Simulation summary

r2SCAN+rVV10 gives AgBi2O2I3 (space group I4/mmm) a net moment of 0.00 μB per atom.
r2SCAN+rVV10 predicts that InTe-II has a net moment of 0.00 μB per atom.
hybrid DFT (HSE06) gives AgTaS3 (space group Cmcm) a net moment of 0.00 μB per atom.
DFT (r2SCAN) gives pyrite-type SiP2 (space group Pa-3) a net moment of 0.00 μB per atom.
HSEsol gives SrAgAs (space group P-6m2) a net moment of 0.00 μB per atom.
DFT (PBE) gives Li3AlN2 (space group I-42d) a net moment of 0.00 μB per atom.
rVV10 gives Cs4SnF6 (space group Cm) a net moment of 0.00 μB per atom.
DFT (r2SCAN) predicts that RhH (space group Fm-3m) has a net moment of 0.40 μB per atom.
DFT (r2SCAN) gives KFe2Ni2As4 (space group Pmma) a net moment of 0.00 μB per atom.
DFT (r2SCAN) predicts that Gd4Ag15In5 (space group R3m) (remark: the magnetic order is undecided) has a net moment of 1.23 μB per atom.
DFT (r2SCAN) gives BaMn2Cu2Sb3 (space group P4mm) a net moment of 0.00 μB per atom.
DFT (r2SCAN) predicts that Cd5(BO3)3F (space group Cm) has a net moment of 0.00 μB per atom.
r2SCAN+rVV10 gives K2Ag3Mn3Te6 (space group Imm2) (remark: the magnetic order is undecided) a net moment of 0.31 μB per atom.
DFT (r2SCAN) predicts that TlCo2ScSe4 (space group P-3m1) has a net moment of 0.00 μB per atom.
DFT (r2SCAN) predicts that Mg5Mn2Sn2Te3 (space group I4/mmm) has a net moment of 0.00 μB per atom.
DFT (PBE) predicts that Hg3S2F2 (space group I213) has a net moment of 0.00 μB per atom.
DFT (PBEsol) gives ZrPdSn (space group F-43m) a net moment of 0.00 μB per atom.
DFT (r2SCAN) predicts that Ba2FeReO6 (space group P-6m2) has a net moment of 0.00 μB per atom. In experiments on Ba2FeReO6 (double perovskite, Fm-3m), the saturation moment per atom is 0.302 μB (polycrystal, at 6 T, low temperature, SQUID magnetometry).
DFT (r2SCAN) predicts that NaMgPdH6 (space group F-43m) has a net moment of 0.00 μB per atom.
DFT (r2SCAN) gives Mn5AuSn2 (space group P4/mmm) a net moment of 0.00 μB per atom.
DFT (PBE) gives Na2Hg2O2ICl (space group Pmma) a net moment of 0.00 μB per atom.
DFT (PBE) predicts that Li2PdTe (space group P63/mmc) has a net moment of 0.00 μB per atom.
DFT (PBE) gives Li3Be2B4 (space group C2/m) a net moment of 0.00 μB per atom.
DFT (r2SCAN) predicts that YNb2Ir3 (space group P4/mmm) has a net moment of 0.00 μB per atom.